Calculations on N(O)–H(i) in ferroelectric orthorhombic HfO2 (charge -1, spin 1/2, on the O site with 3 Hf at a mean 2.10 Å, about C1 symmetry, nucleus: Hf with 7 O at 2.06 to 2.26 Å, with the most spin) with DD-PBE0 on HSE06 geometries (remark: hardly checked against measurements for such a metal; this charge is never the stable one; the electron may be partly the host's own; the orbital term is left out, and may be large; the isotropic part lacks core polarization) yield an isotropic ¹⁷⁷Hf hyperfine coupling a of -2.92 MHz and an axial ¹⁷⁷Hf hyperfine coupling b (A∥ = a + 2b) of 9.39 MHz.